First-principles data

r²SCAN gives C4H14Br2CoN2O6 (P21/c) a mean atomic volume of 11 Å^3/atom.
SevenNet-l3i5 (machine-learned potential) predicts that Ca6Tl2O (Fm-3m) has a polycrystalline longitudinal sound velocity of 3.156 km s⁻¹, a polycrystalline shear wave velocity of 1.803 km s⁻¹ and an elastic Debye temperature θD of 195.7 K.
HSE06+D3 gives BiSbSe4 (P-1) an a of 5.995 Å, a b of 8.148 Å, a c lattice constant of 8.405 Å, a calculated density of 6.166 g/cm^3 and an average distance from each atom to its closest neighbor of 2.533 Å.
HSE06 predicts that La2Lu2SiGeO (Cmcm) (remark: doubtful: it includes the strain energy of another functional's geometry) has an E − E(I4mm ordering) of 0.549 meV/atom.
BEEF-vdW predicts that TaWIr6 (P-6m2) (+1% biaxial strain in the (0001) plane) has a mean atomic volume of 15 Å^3/atom.
PBEsol gives KMgAsO4 (I-4) a static k value of 5.
r²SCAN gives Mg2Zr2Mn (I4/mmm) (-3% uniaxial strain along [110]) (remark: doubtful: two programs disagree under PBEsol) a c lattice constant of 20.88 Å.
PET-OMAD-S (machine-learned potential) gives WAl2Mo2C5 (R3m) a single-crystal elastic constant C44 of 75.49 GPa, a Poisson's ratio from the Hill-averaged bulk and shear moduli of 0.334, a polycrystalline longitudinal sound velocity of 6.916 km s⁻¹, a polycrystalline shear wave velocity of 3.452 km s⁻¹ and an elastic Debye temperature θD of 535.5 K.
r²SCAN predicts that Ga5Al3As8 (Cm) (at 8 GPa) has an a of 26.48 Å, a b of 3.883 Å, a c lattice constant of 6.713 Å, a calculated density of 5.118 g/cm^3, an average distance from each atom to its closest neighbor of 2.381 Å and a shortest As nearest-neighbour distance of 2.379 Å.
SevenNet-l3i5 (machine-learned potential) predicts that Rb2MnI6 (Fm-3m) has a formation enthalpy of -1.0 eV atom⁻¹.
GW (G0W0 from r2SCAN) predicts that Pb4STe3 (R-3m) (-3% biaxial strain in the (0001) plane) has a calculated electronic band gap of 0.3 eV.
MACE-MPA-0 (machine-learned potential) predicts that InCuAl2O4 (P-6m2) has a mean atomic volume of 11 Å^3/atom.
MS1 predicts that BeCdPb2As4 (I-4) has a density of states within about 0.2 eV of the Fermi energy of 0.063 states/eV per atom.
r2SCAN+D3(BJ)-ATM+SOC gives LaYSbBi (R3m) (+2% uniaxial strain along [11-20], other dimensions held) a calculated electronic band gap of 0.0 eV.
r²SCAN predicts that HfPdFeGa (I-4m2) (+3.6% shear strain between [001] and [110]) has a density of states within about 0.4 eV of the Fermi energy of 0.585 states/eV per atom, a largest local magnetic moment (spin contribution) of 2.043 μB, a strain energy Es of 4.694 meV/atom and a shearing stress (τ) of 2.770 GPa.
PBEsol gives Mg4In3Cd (P4/mmm) a calculated electronic band gap of 0.0 eV.